Computed values

formula; case; method; remark; log10 of the uptake rate on Cu(111) over that on SiO2 (250 °C); log10 of the uptake rate on Cu(111) over that on SiO2 (400 °C); log10 of the uptake rate on Cu(111) over that on SiO2 (550 °C)
bare copper(111) versus amorphous SiO₂, OH coverage 4.1 nm⁻²; "initial uptake of MoCl5 after the inhibitor trimethoxy(propyl)silane (100 Pa; a full layer wherever it stays), precursor at 10 Pa"; transition-state theory on rev-vdW-DF2//r2SCAN+rVV10 (no better than guessing on published processes); "this method missed its lab check on sticking probabilities; first steps on ideal surfaces, not a film's selectivity; one patch of a glass that a learned potential made; the slab has a lower form; this approach missed its lab check on selectivity; uptake on Cu(111) may be too high; uptake on SiO2 may be too low"; 2.0; 2.5; 1.9